B0.8Ta0.2O1.7 on a GaN substrate by r2SCAN with hybrid band edges (remark: a learned potential made the glass; this method failed a lab check: barrier for electrons) => conduction band offset (B0.8Ta0.2O1.7 relative to GaN) 2.335 eV
ZrSiSe (001) [P4/nmm] on a K3Sb (0001) [P6_3/mmc] substrate by r2SCAN+rVV10 => closest atomic contact across the interface 3.29 Å, interface dipole 2.66 eV
c-BN (001) covered by ScPt3 by DFT-r2SCAN => specific interface energy γi 4.21 J m-2
P63cm YInO3(11-20) on P-3m1 HfS2(0001) by r2SCAN+rVV10 with HSE06 band edges => valence band offset (YInO3 relative to HfS2) 0.40 eV, conduction band offset (YInO3 relative to HfS2) 2.13 eV